Calculated properties

| formula | space group | theory | result |
|---|---|---|---|
| Pd15InSn4 | P4/mmm | r²SCAN | interband ε2 (0.5 eV) 43; interband ε2 (0.75 eV) 32; interband ε2 (1 eV) 33; interband ε2 (1.25 eV) 51; interband ε2 (1.5 eV) 50; interband ε2 (2 eV) 31 |
| Zr5Zn4Ga | P4/mmm | r²SCAN | interband ε2 (0.5 eV) 38; interband ε2 (0.75 eV) 30; interband ε2 (1 eV) 25; interband ε2 (1.25 eV) 25; interband ε2 (1.5 eV) 30; interband ε2 (2 eV) 27 |
| La2Ir2Zn | C2/c | r²SCAN | interband ε2 (3 eV) 18; interband ε2 (5 eV) 8.6 |
| La2Ag2Au | Amm2 | r²SCAN | interband ε2 (0.5 eV) 75; interband ε2 (0.75 eV) 61; interband ε2 (1 eV) 41; interband ε2 (1.25 eV) 30; interband ε2 (1.5 eV) 18; interband ε2 (2 eV) 9.2 |
| tetragonal Ti2IrIn | P4/mmm | r²SCAN | interband ε2 (0.5 eV) 22; interband ε2 (0.75 eV) 17; interband ε2 (1 eV) 27; interband ε2 (1.25 eV) 25; interband ε2 (1.5 eV) 29; interband ε2 (2 eV) 27 |
| rhombohedral La3Rh7Sn2 | R-3m | r²SCAN | interband ε2 (0.5 eV) 83; interband ε2 (0.75 eV) 62; interband ε2 (1 eV) 45; interband ε2 (1.25 eV) 47; interband ε2 (1.5 eV) 35; interband ε2 (2 eV) 23 |
| orthorhombic IrIn5 | Pmma | r²SCAN | interband ε2 (0.5 eV) 58; interband ε2 (0.75 eV) 48; interband ε2 (1 eV) 39; interband ε2 (1.25 eV) 40; interband ε2 (1.5 eV) 42; interband ε2 (2 eV) 33 |
| orthorhombic HfCrCo | Imma | r²SCAN | interband ε2 (0.5 eV) 52; interband ε2 (0.75 eV) 52; interband ε2 (1 eV) 39; interband ε2 (1.25 eV) 36; interband ε2 (1.5 eV) 31; interband ε2 (2 eV) 26 |
| La3Rh2Ge4 | C2/m | r²SCAN | interband ε2 (0.5 eV) 44; interband ε2 (0.75 eV) 32; interband ε2 (1 eV) 32; interband ε2 (1.25 eV) 28; interband ε2 (1.5 eV) 22; interband ε2 (2 eV) 16 |
| orthorhombic CoGe2 | Cmce | r²SCAN | interband ε2 (0.5 eV) 55; interband ε2 (0.75 eV) 42; interband ε2 (1 eV) 24; interband ε2 (1.25 eV) 20; interband ε2 (1.5 eV) 18; interband ε2 (2 eV) 14 |
| La2TaIr4Si3 | P-4m2 | r²SCAN | interband ε2 (3 eV) 15; interband ε2 (5 eV) 12 |
| monoclinic Ba2Zn2SnAs4 | C2/m | r2SCAN+rVV10 | interband ε2 (3 eV) 14; interband ε2 (5 eV) 9.0 |
| PtZnIn4 | P4/mmm | r²SCAN | interband ε2 (3 eV) 8.6; interband ε2 (5 eV) 4.7 |
| tetragonal Mn4Co3Ni | P4/mmm | r²SCAN | interband ε2 (3 eV) 22; interband ε2 (5 eV) 7.1 |
| monoclinic Ta2Nb8Rh | C2/m | r²SCAN | interband ε2 (3 eV) 18; interband ε2 (5 eV) 17 |
| trigonal Mg2Rh3Sn | P-3m1 | r²SCAN | interband ε2 (3 eV) 9.6; interband ε2 (5 eV) 8.4 |
| tetragonal Ca5AuPb4 | P4/mmm | r²SCAN | interband ε2 (0.5 eV) 45; interband ε2 (0.75 eV) 35; interband ε2 (1 eV) 21; interband ε2 (1.25 eV) 14; interband ε2 (1.5 eV) 12; interband ε2 (2 eV) 7.4 |
| orthorhombic Y3Cu2Ga7 | Cmmm | r²SCAN | interband ε2 (3 eV) 14; interband ε2 (5 eV) 8.3 |
| cubic Ba2CrH6 | Fm-3m | r²SCAN | interband ε2 (3 eV) 0.81; interband ε2 (5 eV) 5.5 |
| monoclinic MgHfZr2N4 | P2/m | r²SCAN | interband ε2 (3 eV) 1.4; interband ε2 (5 eV) 3.3 |
| Ca2IrSi | Amm2 | r²SCAN | interband ε2 (3 eV) 6.9; interband ε2 (5 eV) 4.6 |
| monoclinic Ca3Ni2Ga4 | C2/m | r²SCAN | interband ε2 (0.5 eV) 76; interband ε2 (0.75 eV) 38; interband ε2 (1 eV) 31; interband ε2 (1.25 eV) 20; interband ε2 (1.5 eV) 16; interband ε2 (2 eV) 14 |
| orthorhombic Hf2Ti | Pnma | r²SCAN | interband ε2 (0.5 eV) 59; interband ε2 (0.75 eV) 52; interband ε2 (1 eV) 57; interband ε2 (1.25 eV) 43; interband ε2 (1.5 eV) 30; interband ε2 (2 eV) 27 |
| AgGaSe2 | Pmn21 | r2SCAN+rVV10 | interband ε2 (0.5 eV) 2.3; interband ε2 (0.75 eV) 1.3; interband ε2 (1 eV) 2.0; interband ε2 (1.25 eV) 3.0; interband ε2 (1.5 eV) 3.9; interband ε2 (2 eV) 4.7 |